Simulation summary

AlInS₃ (space group No. 160) (+2.25% (0001) biaxial strain) was studied in M08-SO, where its calculated smallest direct gap equals 4.937 eV. Within DFT-PBEsol, Al₂GaP₃ (space group No. 156) is found to have a volume of 20.3 Å³ per atom. LiSe₂Zr (space group No. 164) was studied in r²SCAN+D3(BJ), where its formation energy equals -1.59 eV per atom. S₄TiZr (space group No. 10) was studied in HSEsol, where its calculated band gap equals 0.95 eV. Within DFT-PBEsol, Al₃V₂ (space group No. 12) (-1% axial strain in the [001] direction) is found to have a density of states within about 0.2 eV of the Fermi level of 0.397 states/eV per atom, an energy relative to the unstrained cell of 0.813 meV/atom and a uniaxial stress, positive in tension of -1.739 GPa. Within SevenNet-l3i5 (machine-learned potential), BaRuPb2O6 (space group R-3) is found to have a volume of 16.8 Å³ per atom. Within PET-MAD-S 1.6 (machine-learned potential), Ca₂Ir₃La₂RuSn₄ (space group No. 42) is found to have a transverse speed of sound in a polycrystal of 1.932 km/s and an elastic Debye temperature of 221.7 K. Within DFT-HSE06, LaW2Si2C (space group P4/mmm) is found to have a density of states within about 0.4 eV of the Fermi level of 0.296 states/eV per atom. Within optB88-vdW, Ga2BiSbS4 (space group P2) (remark: doubtful: it includes the strain energy of another functional's geometry) is found to have a formation energy of -0.52 eV per atom. Within DFT-HSE06, O₅RbSr₂Ta (space group No. 71) is found to have a calculated band gap of 4.98 eV. Within DFT-r2SCAN, AlNaS₄Zn₂ (space group No. 121) (remark: without LO-TO splitting) is found to have a highest zone-center phonon of 445 cm⁻¹. Ag₃PS₄ (space group No. 31) was studied in DFT-HSE06, where its lowest optical phonon at the zone centre (negative if imaginary) equals 30.44 cm⁻¹.